Simulation summary

Formula	Space group	System	Functional	Remark	Result
polar orthorhombic (Pca21) ZrO2 with Ge on 6.25% of the cation sites	-	(111) film at +1% biaxial strain, one quasi-random Zr30Ge2O64 cell	r²SCAN+rVV10	not checked against measurements	lattice parameter a 5.328 Å; unit-cell parameter b 5.051 Å; unit-cell dimension along the c axis 5.075 Å
second transition state in the aqueous cleavage of the Si-O bond of Si(CH3)3-OSi(OH)3 (a cluster model of a silylated oxide or low-k film) by OH⁻ with N(CH3)4⁺	-	3 further explicit waters, etchant at 1 mol/L, its parts already together, associative path; at this point: Si-O breaks	B3LYP-D4/C-PCM	-	Si–O_LG distance (LG: leaving group) 2.383 Å; modulus of the imaginary frequency ω$_{i}$ 98 1/cm
gas-phase dissociation AlMeI2⁺ → AlMeI⁺ + I	-	-	ωB97M-V//ωB97X-D3(BJ)	not checked against measurements	ΔE$_{diss}$(0 K) 1.02 eV
P2O5-SiO2 glass with an atomic ratio Si:P of 8:1 (model composition Si$_{32}$P$_{4}$O$_{74}$)	-	reaction P=O + H2O → P(OH)-OH of one molecule with one P=O bond, 3 typical bonds, averaged	PBE0-D3(BJ) on r²SCAN+rVV10 geometries	barely checked against measurements; the glass is a bond-switching model; probably about 0.2 eV too low, to judge by coupled cluster on molecules	energy of the activated complex relative to the free gas and the bare glass 1.19 eV; activation energy E$_{a}$ from the lowest-energy pre-reaction state at the bond 1.66 eV
gas-phase reaction dmbd → CH3C(CH2)C(CH2)CH2 + H	-	dmbd: 2,3-dimethylbutadiene	ωB97M-V//PBE0-D3(BJ) in PySCF	not checked against measurements	enthalpy change for the reaction at 298 K 378.0 kJ mol⁻¹
Si-Si bond-breaking attack of OH⁻(aq) on the SiH$_{2}$(OH)-SiH$_{2}$SiH$_{3}$ cluster model of silicon	-	microsolvated by 3 extra waters, 1 mol/L etchant, associative route	ωB97M-V/C-PCM//B3LYP-D4	this method missed its lab check	Gibbs free energy of association of the separated reactants into the reactant complex at 25 °C -16.8 kJ mol⁻¹; relative Gibbs energy of TS1 (Si-O formation, 25 °C, separated reactants taken as zero) 29.6 kJ mol⁻¹; free-energy difference at 25 °C (first intermediate, an adduct, minus separated reactants) 8.3 kJ mol⁻¹; Gibbs free energy change at 25 °C from the separated reactants to the second intermediate, with the bond broken and a new group bonded to the central atom -30.8 kJ mol⁻¹; Gibbs free energy change at 25 °C from the isolated reactants to the third transition state (transfer of hydrogen) -18.1 kJ mol⁻¹; ΔG of the product complex vs. separated reactants (25 °C) -106.9 kJ mol⁻¹
homogeneous gas-phase protolytic reaction between SiBr$_{4}$ and N$_{2}$H$_{4}$ producing SiBr$_{3}$NHNH$_{2}$ and HBr	-	-	ωB97X-D3(BJ)	-	newly formed Si–N bond distance in product 1 1.68 Å; Mayer bond order of the new Si-N bond in the first product 1.41; q$_{Hirshfeld}$(Si) in product 1 0.32 e; interatomic distance R(H-Br) of the newly created bond in the second product 1.42 Å; Mayer bond order of the new H-Br bond in the second product 0.99
Al$_{3}$N$_{4}$Y	Cm	substitutional Ru impurity at the Al site, alloy with ordered site occupancy, 2a crystallographic site with 4 adjacent nitrogen atoms, 1.95 Å away on average	hybrid DFT (HSE06)	-	highest stable charge q 3 e; lowest stable charge state -2 e
zinc-blende GeSi	F$\bar{4}$3m	substitutional Cd impurity at the Si site, ordered alloy, total magnetic moment 1 μB for q = -1 and 0 μB for q = -2	HISS + one-dimensional multiphonon theory with HSE06 coupling	from an extrapolated curve; other routes probably dominate; such values missed their lab check badly, and real capture can be far faster	direct multiphonon electron capture cross-section at 300 K, charge state -1 6.1e-21 cm²; σ$_{p}$(T = 300 K) for direct multiphonon capture of a hole at a defect of charge -2 5.1e-20 cm²
hydroxylated m-ZrO$_{2}$($\bar{1}$11), bridging OH coverage 4.5 nm⁻²	-	reaction O-[C5H13O2Si]* + MoO2Cl2 → O-MoO2Cl* + [C5H13O2Si]Cl* at a full inhibitor layer of trimethoxy(propyl)silane (bound by Si(nPr)(OMe)3 + H* → SiC5H13O2* + CH4O; 2.3 per nm²), less one molecule per cell,, lateral cell area: 1.33 nm²	r²SCAN+rVV10	-	Si–Cl distance of the forming or breaking bond in the activated complex 2.64 Å; Mo–O distance of the forming or breaking bond in the activated complex 1.82 Å; Si–O distance of the forming or breaking bond in the activated complex 2.31 Å; Mo–Cl distance of the forming or breaking bond in the activated complex 2.82 Å
freestanding (0001)-oriented film of wurtzite GaN (P63mc, 6 cation layers thick)	-	pristine surface	r²SCAN on r²SCAN+rVV10 geometries	not checked against measurements; unsure, as the film's gap is nearly or fully closed in r2SCAN+rVV10	vacuum level step across the film (positive-polarization side minus negative-polarization side) -2.26 eV
the reaction CH2NH* → CH2* + NH* on Al/Ir-terminated IrAl(110)	-	-	harmonic transition-state theory on rev-vdW-DF2	this method missed its lab check on barriers	log10 of the rate constant of the forward reaction in s⁻¹ at 200 °C 3.9; log10 of the rate constant of the forward reaction in s⁻¹ at 300 °C 5.6; log10 of the rate constant of the forward reaction in s⁻¹ at 400 °C 6.8; log10 of the site-normalized backward rate constant in s⁻¹ at unit coverages, 300 °C 5.5; base-10 logarithm of the reactive sticking coefficient at 300 °C 0.0